r2SCAN+rVV10 with HSE06 band edges run on R-3m KErS2(10-14) on F-43m ZnSe(110) (remark: 4f levels left out) finished: valence band lineup (film measured from the substrate) = -0.361 eV, conduction band lineup (film measured from the substrate) = 0.496 eV
r2SCAN+rVV10 with HSE06 band edges run on Cmc2_1 Cs2Se3 (110)/P-1 HfZrO4 (101) [baddeleyite (-101)] heterojunction, lattice match 2 finished: valence band lineup (film measured from the substrate) = 2.73 eV, conduction band lineup (film measured from the substrate) = -0.998 eV
r2SCAN+rVV10 with HSE06 band edges run on P4mm PbTiO3 (210)/F-43m GaSb (100) heterojunction, lattice match 4 finished: valence band lineup (film measured from the substrate) = -2.19 eV, conduction band lineup (film measured from the substrate) = 0.0533 eV
r2SCAN+rVV10 with HSE06 band edges run on C2/m Ga4GeO8 (001)/F-43m InP (100) heterojunction, lattice match 2 finished: valence band lineup (film measured from the substrate) = -3.91 eV, conduction band lineup (film measured from the substrate) = -1.04 eV
r2SCAN+rVV10 with HSE06 band edges run on P-3m1 BaMg2P2 (10-11)/R3c Ag3AsSe3 (11-20) heterojunction finished: valence band lineup (film measured from the substrate) = -0.536 eV, conduction band lineup (film measured from the substrate) = -0.126 eV
r2SCAN+rVV10 with HSE06 band edges run on I-42d CdSnP2 (110)/Fddd Sc2Te3 (001) heterojunction finished: valence band lineup (film measured from the substrate) = -0.774 eV, conduction band lineup (film measured from the substrate) = 0.0965 eV
r2SCAN+rVV10 with HSE06 band edges run on P63/mmc CuAlO2(10-10) on P42/mnm TiO2(100) finished: valence band lineup (film measured from the substrate) = 1.46 eV, conduction band lineup (film measured from the substrate) = 1.58 eV
r2SCAN+rVV10 with HSE06 band edges run on P2_1/m ZrS3 (001)/P4_2/mnm TiO2 (110) heterojunction finished: valence band lineup (film measured from the substrate) = 1.47 eV, conduction band lineup (film measured from the substrate) = 0.0637 eV
r2SCAN+rVV10 with HSE06 band edges run on Pm-3m BaZrO3(100) on P63mc CuI(10-10) finished: valence band lineup (film measured from the substrate) = -1.86 eV, conduction band lineup (film measured from the substrate) = 0.224 eV
r2SCAN+rVV10 with HSE06 band edges run on Pm-3m Na3OCl(110) on I-42d CuGaSe2(110) finished: valence band lineup (film measured from the substrate) = 0.518 eV, conduction band lineup (film measured from the substrate) = 2.81 eV
r2SCAN+rVV10 with HSE06 band edges run on R3m InSe (0001)/Fdd2 Ag2O3 (110) heterojunction finished: valence band lineup (film measured from the substrate) = 0.862 eV, conduction band lineup (film measured from the substrate) = 0.286 eV
r2SCAN+rVV10 with HSE06 band edges run on F-43m GaSb(110) on P63/mmc SrIn2P2(10-10) finished: valence band lineup (film measured from the substrate) = -0.273 eV, conduction band lineup (film measured from the substrate) = -0.661 eV
r2SCAN+rVV10 with HSE06 band edges run on R-3m Cs2O (0001)/P6_3/mmc MoTe2 (0001) heterojunction finished: valence band lineup (film measured from the substrate) = 0.500 eV, conduction band lineup (film measured from the substrate) = 1.56 eV
r2SCAN+rVV10 with HSE06 band edges run on R-3m TlErS2 (0001)/Fd-3m Si (110) heterojunction (remark: 4f levels left out) finished: valence band lineup (film measured from the substrate) = 0.560 eV, conduction band lineup (film measured from the substrate) = 1.26 eV
r2SCAN+rVV10 with HSE06 band edges run on P-3m1 PtS2 (0001)/R-3m BaGeF6 (11-20) heterojunction finished: valence band lineup (film measured from the substrate) = 4.66 eV, conduction band lineup (film measured from the substrate) = -2.69 eV
r2SCAN+rVV10 with HSE06 band edges run on I-42d CdSnAs2 (101)/F-43m ScPdSb (110) heterojunction finished: valence band lineup (film measured from the substrate) = -0.478 eV, conduction band lineup (film measured from the substrate) = -0.686 eV
r2SCAN+rVV10 with HSE06 band edges run on Amm2 BaTiO3 (010)/F-43m BP (110) heterojunction finished: valence band lineup (film measured from the substrate) = -2.82 eV, conduction band lineup (film measured from the substrate) = -1.25 eV
r2SCAN+rVV10 with HSE06 band edges run on Fm-3m NaI (110)/C2/m Sc2Si2O7 (010) heterojunction finished: valence band lineup (film measured from the substrate) = 2.13 eV, conduction band lineup (film measured from the substrate) = 0.213 eV
r2SCAN+rVV10 with HSE06 band edges run on Cmc2_1 Sr2Nb2O7 (010)/P6_3/mmc AgAlO2 (10-10) heterojunction finished: valence band lineup (film measured from the substrate) = -2.09 eV, conduction band lineup (film measured from the substrate) = -0.916 eV
r2SCAN+rVV10 with HSE06 band edges run on I-42d SiO2 (110)/P4_2/nmc ZrO2 (001) heterojunction finished: valence band lineup (film measured from the substrate) = -0.799 eV, conduction band lineup (film measured from the substrate) = 1.34 eV
r2SCAN+rVV10 with HSE06 band edges run on Pnma Sr3GeO(100) on F-43m BN(110) finished: valence band lineup (film measured from the substrate) = 4.33 eV, conduction band lineup (film measured from the substrate) = -0.801 eV
r2SCAN+rVV10 with HSE06 band edges run on Pm-3m SrZrO3 (110)/Fm-3m RbBr (110) heterojunction, lattice match 3 finished: valence band lineup (film measured from the substrate) = 0.124 eV, conduction band lineup (film measured from the substrate) = -0.387 eV
r2SCAN+rVV10 with HSE06 band edges run on F-43m YPtSb(100) on P4/nmm BaHfN2(001) finished: valence band lineup (film measured from the substrate) = 0.552 eV, conduction band lineup (film measured from the substrate) = -0.947 eV
r2SCAN+rVV10 with HSE06 band edges run on F-43m AlP (111)B/P4_12_12 TeO2 (110) heterojunction, lattice match 2 finished: valence band lineup (film measured from the substrate) = 1.58 eV, conduction band lineup (film measured from the substrate) = -0.281 eV